Simulation summary

With PBEsol + Boltzmann transport with a constant mean free path, we obtain for Ba5Ga5Pb (#187) (r2SCAN-optimized geometry) (remark: the same calculation in r2SCAN missed its lab check; may not be converged) an effective carrier density derived from the magnitude of the averaged Hall coefficient at 295 K of 0.575 ×10²² cm⁻³ and a μ_Hall/ℓ (T = 295 K, MFP ℓ in nm) of 2.93 cm²/(V s). With transition-state theory on ωB97M-V//r²SCAN+rVV10, we obtain for the reaction O-H* + Si2H6 → O-SiH3* + SiH4 on a-Al2O3 with an OH site density of 7.2 sites/nm² (surface cell area 1.11 nm², p = 10 Pa) (remark: not checked against measurements; one patch of a glass that a learned potential made; other bonds change too; the slab has a lower form) an Arrhenius-form activation energy for release of the gaseous product from the surface at 250 °C of 0.18 eV and a log10 of the desorption rate constant of the gaseous product in s⁻¹ at 250 °C of 11.9. With ωB97M-V//ωB97X-D3(BJ), we obtain for the conversion of CuCl(g) and CH3(g) into Cu(g) and CH3Cl(g) via abstraction (remark: this method missed its lab check on transition metals' reaction enthalpies) a heat of reaction ΔH at 298 K of 15.8 kJ/mol, a ΔG of reaction at 100 °C and 1 bar of 28.1 kJ/mol, a ΔG of reaction at 200 °C and 1 bar of 31.8 kJ/mol, a ΔG of reaction at 300 °C and 1 bar of 35.6 kJ/mol and a ΔG of reaction at 400 °C and 1 bar of 39.5 kJ/mol. Calculations on a metal with a share of the trapped electrons at interstitial H (charge -1; with two electrons trapped on metals) in amorphous InGaZnO4 of low density (5.53 g/cm³) with LAK on r²SCAN geometries (remark: such values missed their lab check; a learned potential made the glass; some sites may ionize in a larger cell; most sites include a lasting rearrangement of the glass; most sites are probably less stable than at charge +1) yield an average absolute value of e²qQ/h (C_Q) for ⁷¹Ga at 7 such sites occupied by gallium of 30.6 MHz, a smallest magnitude of the ⁷¹Ga quadrupole coupling constant C_Q over 7 sites where the metal is Ga of 15.6 MHz, a ⁷¹Ga nuclear quadrupole coupling constant C_Q (largest absolute value, 7 sites with Ga in that position) of 59.2 MHz and a std. dev. (1σ) of abs(C_Q) for ⁷¹Ga over 7 sites where the atom is Ga of 15.7 MHz. With HSE06 hybrid DFT, we obtain for the H–vacancy complex (H(i)–V(Si)) in β-CSi (3C polytype, charge -1, spin 1, about C3v symmetry, nucleus: C with 1 H at 1.10 Å and 3 Si at 1.86 Å, 3.31 Å from the atom with the most spin) an isotropic HFCC for ¹³C of -5.95 MHz, an anisotropic ¹³C HFC A_aniso (A∥ = A_iso + 2A_aniso) of -0.12 MHz, an integrated spin magnetization in the atom's Voronoi volume of 0.004 electrons, a net s-electron spin within the atom's projector augmented-wave sphere of -0.001 electrons and an integrated p spin density inside the atomic PAW sphere of 0.003 electrons. With RPBE//rev-vdW-DF2, we obtain for the loss of one H atom from adsorbed CH2C(N)NH to the Ni/Si-terminated NiSi(111) surface, leaving CH2C(N)N* and H* (remark: the surface itself rearranges) a reaction barrier measured from the adsorbed reactant of 1.52 eV. With HSE06 ΔSCF on r²SCAN+rVV10 geometries, we obtain for a Cl atom (bonded to Hf of the surface) of reacted MoO2Cl2 (split into ClMoO2 (on Hf and O) and Cl (on Hf)) on bare monoclinic HfO2(001) (coverage 0.95 per nm²) (remark: not checked against measurements; the surface is metastable, as it has a lower form; other products may be lower) a Cl 2p3/2 core-level shift (CLS) from the line of Cl bound to Mo in gas-phase MoO2Cl2 of -3.06 eV. Calculations on Si3N4 (P63/m) (β-Si3N4-type structure, in tension along [0001], other stresses relaxed) with RPBE yield a true stress σ at a tensile strain of 1% of 4.67 GPa, a true stress σ at a tensile strain of 2.5% of 11.1 GPa, a true stress σ at a tensile strain of 5% of 20.7 GPa, a true stress σ at a tensile strain of 7.5% of 28.9 GPa, a true stress σ at a tensile strain of 10% of 35.6 GPa and a true stress σ at a tensile strain of 12.5% of 41.0 GPa.